At the detailed balance with unit sticking on rev-vdW-DF2 level, MoO2I on the Mo/Si-terminated (110) surface of tetragonal MoSi2 (remark: this method missed its lab check on binding energies) shows a log10 of the desorption rate constant in s⁻¹ at 200 °C of -32.9, a log10 of the desorption rate constant in s⁻¹ at 300 °C of -23.9 and a log10 of the desorption rate constant in s⁻¹ at 400 °C of -17.6.
According to r²SCAN+rVV10, wurtzite ZnO with Cd on 8.33% of the cation sites ((0001) film at -3% biaxial strain, one quasi-random Zn44Cd4O48 cell) has a density ρ of 6.071 g/cc, an effective polar phonon frequency perpendicular to c of 408 cm-1 and an effective polar phonon frequency (∥ c) of 421 cm-1.
At the PBEsol on HSE06 geometries level, Mg_Ga–Mn_Ga in wurtzite GaN (charge +1, spin 1, about Cs symmetry, nucleus: Mg with 4 N at 2.02 to 2.14 Å, part of the defect, 3.19 Å from the atom with the most spin) shows a CQ(²⁵Mg) of 9.64 MHz and a N↑ − N↓ in the atom's Voronoi cell of 0.007 electrons.
According to HSE06-D3(BJ)//r²SCAN+rVV10, the etch reaction ZnF2(s) + iPrOH(g) → ZnF(OiPr)(g) + HF(g) of bulk solid ZnF2 (P42/mnm) (remark: only r2SCAN+rVV10 has a lab check's verdict) has an overall reaction energy per removed atom of 2.86 eV.
At the PBE0-D3(BJ)//ωB97X-D3(BJ) level, the gas-phase reaction Zr(N(CH3)2)4 + Si(NH2)4 → Zr(N(CH3)2)3(NH2) + Si(NH2)3(N(CH3)2) (second reactant: a molecular model of an amino group; surface modeled: silicon nitride) (remark: not checked against measurements) shows a 298 K reaction enthalpy of 10.3 kJ/mol.
At the rev-vdW-DF2 level, the band of the antisymmetric deformation of CH3 bonded to C (2 modes per cell) at the reacting site after the step O-H* + Ru(EtCp)2 → O-Ru(EtCp)* + EtCpH on surface-hydroxylated α-Al2O3(0001) with bridge-bonded OH at an areal density of 15.3 nm⁻² (simulation cell of 1.4 nm²) (remark: not checked against measurements; the product may have lower forms) shows an infrared band strength per cell for out-of-plane polarisation of 7.6 km/mol.
At the HISS level, the O interstitial at the SiO2/Si0.5Ge0.5(001) interface (Si0.5Ge0.5 strained to Si) (on the amorphous SiO2 side of interface 2 at 3.7 Å, 1 O + 1 Si neighbours in the 0 state and 2 Si in the -2 state) (remark: one site in one model; not converged with the cell's size; its depth differs with its charge; the same calculation in HSE06 missed its lab check) shows a defect effective U parameter centered on charge state -1 of 0.13 eV.
According to rev-vdW-DF2, atomic O on I-precovered Mo(110) (6.2 I/nm²) (A = 1.12 nm²) (remark: this method missed its lab check on clean surfaces) has a formation energy relative to H2O(g) and H2(g) of -1.41 eV and a weakening of adsorption relative to the clean surface (positive if weaker) of 0.41 eV.
At the r2SCAN level, Ti_Hf–N_i in monoclinic HfO2 (P21/c) (-1 charge state, on the oxygen site with 3 hafnium neighbors between 2.04 and 2.14 Å) (remark: such values missed their lab check) shows an initial-state shift in O 1s core-electron binding energy (ΔCEBE) from its perfect-crystal value, for a single atom 0.9 Å from the defect center of 1.16 eV, an initial-state shift in O 1s core-electron binding energy (ΔCEBE) from its perfect-crystal value, for a single atom 2.2 Å from the defect center of -0.03 eV, an initial-state shift in O 1s core-electron binding energy (ΔCEBE) from its perfect-crystal value, for a single atom 2.4 Å from the defect center of -0.62 eV, an initial-state shift in O 1s core-electron binding energy (ΔCEBE) from its perfect-crystal value, for a single atom 2.6 Å from the defect center of -0.19 eV, an initial-state shift in O 1s core-electron binding energy (ΔCEBE) from its perfect-crystal value, for a single atom 2.7 Å from the defect center of -0.34 eV and an initial-state shift in O 1s core-electron binding energy (ΔCEBE) from its perfect-crystal value, for a single atom 2.9 Å from the defect center of -0.32 eV.
At the harmonic transition-state theory on optB88-vdW//rev-vdW-DF2 level, adsorbed CH3OH → adsorbed CH2OH + adsorbed H on Ir(111) bearing 2.5 Me-amd ligands per nm² (1.61 nm² cell, Me-amd: N,N'-dimethylacetamidinate) (remark: the same calculation in rev-vdW-DF2 missed its lab check on clean surfaces' barriers) shows a lg(k_fwd/s⁻¹) at 200 °C of 3.2, a lg(k_fwd/s⁻¹) at 300 °C of 4.7, a lg(k_fwd/s⁻¹) at 400 °C of 5.8, a log10 kb (s⁻¹ per site, unit coverages) at 300 °C of 6.4 and a log10 of the probability of reaction per impinging gas molecule at 300 °C, provided the layer does not block it of -4.1.
At the r²SCAN + harmonic transition-state theory level, P migration by the interstitial mechanism in TiAl3 (I4/mmm) (on the way P takes a site of Al and pushes that atom out, in the fastest direction, along [001]) (remark: not checked against measurements; most of the impurity would be trapped at vacancies, so a measured diffusivity would be lower) shows a log10 of the diffusion coefficient in m²/s at 100 °C of -25.3, a log10 of the diffusion coefficient in m²/s at 400 °C of -16.4, a log10 of the diffusion coefficient in m²/s at 800 °C of -12.4, an activation energy for diffusion from the Arrhenius slope at 400 °C of 1.46 eV and a log₁₀ of the diffusivity prefactor in m²/s at 400 °C of -5.5.
According to r²SCAN+rVV10, perovskite BaZrO3:Zn,La (1 Zn_Zr + 2 La_Ba per 8 f.u.) (most favorable arrangement found, P1 symmetry, no external stress) (remark: not checked against measurements) has an O contribution to the valence band maximum of 0.75, a Zn contribution to the valence band maximum of 0.21, a CBM Zr fraction of 0.84, a CBM La fraction of 0.06 and a CBM O fraction of 0.06.
At the ωB97M-V/SMD//B3LYP-D4 level, H3PO4-mediated Si–Ge bond hydrolysis in SiH(OH)2–GeH3 (SiGe cluster model) in water (3 extra explicit H2O, [etchant] = 1 M, associative pathway) (remark: this method missed its lab check) shows an electronic energy ΔE of the prereaction complex referenced to the free reactants of -43.5 kJ/mol, an electronic energy change from the isolated reactants to the first TS (silicon–oxygen bond formation and hydrogen transfer) of 23.0 kJ/mol, a first-intermediate (adduct) electronic energy relative to the free reactants of 18.8 kJ/mol, an electronic energy ΔE of the second TS (rupture of the Si–Ge bond) measured from the separated reactants of 27.2 kJ/mol, an electronic energy change from the isolated reactants to the second intermediate (bond cleaved, center bearing a new group) of 4.3 kJ/mol and a ΔE(TS3, H transfer) relative to isolated reactants of 9.5 kJ/mol.
At the r²SCAN+rVV10 level, a C atom (bonded to H, 2 C and Hf; one of 8 alike) of intact adsorbed Hf(MeCp)2Me(OMe) on amorphous SiO2 bearing 4.1 fluorine atoms per square nanometer (θ = 0.69 nm⁻²) (remark: one small patch, and a learned potential made the glass; the surface is metastable, as it has a lower form; partly dissociated, with a bond stretched by over 18%) shows a C–H bond length of 1.08 Å, a shortest C-C bond distance of 1.41 Å, a longest C-C bond distance of 1.42 Å, a C–Hf bond length of 2.47 Å and a height above the topmost non-hydrogen atom of the adsorbate-free surface of 2.6 Å.
At the B3LYP-D4/C-PCM level, the third transition state in the aqueous cleavage of the Zr-O bond of Zr(OH)3-OZr(OH)3 (a cluster model of ZrO2) by H2PO4⁻ (3 further explicit waters, etchant at 1 mol/L, a path on which the metal first binds the new group; at this point: Zr-O breaks) shows a Zr–O distance to the leaving group of 2.939 Å and an abs(ν_imag) of 62 cm-1.
At the LAK on r²SCAN geometries level, an In atom (bonded to 5 O at 2.09 to 2.17 Å) in a-In-Zn-O (cation ratio In:Zn = 5:1) (undefected host, quenched structure no. 7) (remark: such values missed their lab check, which had only other elements; a learned potential made the glass) shows a ¹¹⁵In quadrupole coupling C_Q (eQV_zz/h) of 210 MHz.